DFT results

Calculations on monolayer PtSSe on monolayer ZrS2, S-Pt-Se from the bottom, in AbC CbA stacking (sites lettered from the bottom, anions in capitals, strained to a common lattice) with HSE06-D3(BJ) on r2SCAN+rVV10 geometries (remark: not checked against measurements; sensitive to the layer spacing, which this method didn't relax) yield an energy difference relative to the AbC AcB stacking configuration of 128.33 meV per unit cell. Calculations on a bilayer of BiTeBr (Te-Bi-Br from the bottom) in AbC BaC stacking (sites lettered from the bottom, anions in capitals) with DFT-LDA (remark: not checked against measurements) yield an energy difference relative to the AbC AcB stacking configuration of -7.82 meV per unit cell, a perpendicular distance between facing atomic planes of neighbouring layers of 2.873 Å, a ΔV (top vacuum − bottom vacuum) of -1358.6 mV, an interlayer shear phonon frequency with the layers treated as rigid of 14.5 1/cm and an out-of-plane rigid-layer mode frequency of 24.4 1/cm. With r2SCAN+rVV10, we obtain for a bilayer of ZrSSe (Se-Zr-S from the bottom) on ZrSSe (S-Zr-Se from the bottom) with its upper layer shifted 5/12 of the cell's long diagonal from AbC CbA stacking (sites lettered from the bottom, anions in capitals, AbC AcB is at 1/3) (remark: not checked against measurements) an energy difference relative to the AbC AcB stacking configuration of 7.49 meV per unit cell, a perpendicular distance between facing atomic planes of neighbouring layers of 3.219 Å and a ΔV (top vacuum − bottom vacuum) of 48.0 mV. With DFT-LDA, we obtain for HfSSe/SnS2 heterobilayer (top/bottom) in AbC/BaC stacking, upper layer Se-Hf-S bottom to top (sites lettered from the bottom, anions in capitals, strained to a common lattice) (remark: not checked against measurements) an energy difference relative to the AbC AcB stacking configuration of -13.64 meV per unit cell, a perpendicular distance between facing atomic planes of neighbouring layers of 2.841 Å, a ΔV (top vacuum − bottom vacuum) of -2.9 mV, an interlayer shear phonon frequency with the layers treated as rigid of 19.2 1/cm and an out-of-plane rigid-layer mode frequency of 34.4 1/cm. Calculations on single-layer HfSe2 capped with an oppositely oriented MgBr2 monolayer in the AbC BaC arrangement (sites lettered from the bottom, anions in capitals, strained to a common lattice) with rev-vdW-DF2 (remark: not checked against measurements; sensitive to the choice of valence shells) yield an energy difference relative to the AbC AcB stacking configuration of 8.04 meV per unit cell and a perpendicular distance between facing atomic planes of neighbouring layers of 3.249 Å. With HSE06-D3(BJ) on r2SCAN+rVV10 geometries, we obtain for an antiparallel bilayer of MgCl2 on PtSe2 halfway between AbC AcB and AbC BaC stacking (sites lettered from the bottom, anions in capitals, strained to a common lattice) (remark: not checked against measurements; sensitive to the layer spacing, which this method didn't relax) an energy difference relative to the AbC AcB stacking configuration of 17.92 meV per unit cell. Calculations on HfSSe/ZrS2 heterobilayer (top/bottom) in AbC/BaC stacking, upper layer S-Hf-Se bottom to top (sites lettered from the bottom, anions in capitals, strained to a common lattice) with optB86b-vdW (remark: not checked against measurements; sensitive to the choice of valence shells) yield an energy difference relative to the AbC AcB stacking configuration of 1.26 meV per unit cell and a perpendicular distance between facing atomic planes of neighbouring layers of 3.016 Å. With HSE06-D3(BJ) on r2SCAN+rVV10 geometries, we obtain for an antiparallel MgCl2/SnS2 heterobilayer (MgCl2 on top) in AbC CbA stacking (sites lettered from the bottom, anions in capitals, strained to a common lattice) (remark: not checked against measurements; sensitive to the layer spacing, which this method didn't relax) an energy difference relative to the AbC AcB stacking configuration of 71.17 meV per unit cell. Calculations on a HfSSe (Se-Hf-S from the bottom) on HfS2 bilayer midway between AbC AcB and AbC BaC stacking (sites lettered from the bottom, anions in capitals, strained to a common lattice) with optB86b-vdW (remark: not checked against measurements; sensitive to the choice of valence shells) yield an energy difference relative to the AbC AcB stacking configuration of 13.59 meV per unit cell and a perpendicular distance between facing atomic planes of neighbouring layers of 3.164 Å. With rev-vdW-DF2, we obtain for ZrSSe/SnSe2 heterobilayer (top/bottom) in AbC/BaC stacking, upper layer S-Zr-Se bottom to top (sites lettered from the bottom, anions in capitals, strained to a common lattice) (remark: not checked against measurements; sensitive to the choice of valence shells) an energy difference relative to the AbC AcB stacking configuration of -13.50 meV per unit cell and a perpendicular distance between facing atomic planes of neighbouring layers of 2.988 Å. With DFT-LDA, we obtain for a bilayer of PtSSe (Se-Pt-S from the bottom) on PtSSe (S-Pt-Se from the bottom) midway between AbC AcB and AbC BaC stacking (sites lettered from the bottom, anions in capitals) (remark: not checked against measurements) an energy difference relative to the AbC AcB stacking configuration of 30.65 meV per unit cell and a perpendicular distance between facing atomic planes of neighbouring layers of 2.942 Å. Calculations on monolayer HfSSe on monolayer HfSe2, Se-Hf-S from the bottom, in AbC CbA stacking (sites lettered from the bottom, anions in capitals, strained to a common lattice) with optB86b-vdW (remark: not checked against measurements; sensitive to the choice of valence shells) yield an energy difference relative to the AbC AcB stacking configuration of 69.71 meV per unit cell and a perpendicular distance between facing atomic planes of neighbouring layers of 3.634 Å. With r2SCAN+rVV10, we obtain for a SnSSe (Se-Sn-S from the bottom) on SnS2 bilayer midway between AbC AcB and AbC BaC stacking (sites lettered from the bottom, anions in capitals, strained to a common lattice) (remark: not checked against measurements) an energy difference relative to the AbC AcB stacking configuration of 16.64 meV per unit cell, a perpendicular distance between facing atomic planes of neighbouring layers of 3.251 Å and a ΔV (top vacuum − bottom vacuum) of -267.1 mV.